r2SCAN+U run on Mn₇O₁₀Y₂ (space group No. 12) finished: ΔH_f = -2.44 eV per atom
r2SCAN+U run on BrF₅Fe₂ (space group No. 44) finished: ΔH_f = -2.22 eV per atom
r2SCAN+D3 run on TeSe2 (space group P21212) finished: ΔH_f = 0.00 eV per atom
r2SCAN meta-GGA run on La7CoN2 (space group P-3m1) finished: ΔH_f = -0.61 eV per atom
DFT (PBE) run on Cs₂NaSb (space group No. 63) finished: ΔH_f = -0.41 eV per atom
r2SCAN+rVV10 run on Br₃KNi (space group No. 62) finished: ΔH_f = -1.20 eV per atom
r2SCAN+D4 run on H₃ISi (space group No. 36) finished: ΔH_f = -0.12 eV per atom
r2SCAN0 run on dilithium carbonate (space group No. 9) finished: ΔH_f = -1.99 eV per atom; vs observed: Li2CO3 (C2/c): formation enthalpy -1215.9 kJ/mol (298 K)
r2SCAN+D3 run on YOBr (space group I4/mmm) finished: ΔH_f = -3.24 eV per atom
r2SCAN meta-GGA run on AlCrSi (space group No. 129) finished: ΔH_f = -0.19 eV per atom
r2SCAN meta-GGA run on La3Al (space group Pnma) finished: ΔH_f = -0.16 eV per atom
r2SCAN meta-GGA run on vanadium(IV) oxide (space group No. 14) finished: ΔH_f = -2.61 eV per atom; vs observed: formation enthalpy -344 kcal/mol for V2O4 (298 K)
r2SCAN meta-GGA run on EuO₄SiSr (space group No. 63) finished: ΔH_f = -3.20 eV per atom
HSE06 hybrid DFT run on GeMg₄Ni₂O₈ (space group No. 139) finished: ΔH_f = -2.27 eV per atom
r2SCAN+rVV10 run on NaTe₂Tl (space group No. 194) finished: ΔH_f = -0.49 eV per atom
r2SCAN meta-GGA run on Al₄Mn₈Y (space group No. 119) finished: ΔH_f = -0.20 eV per atom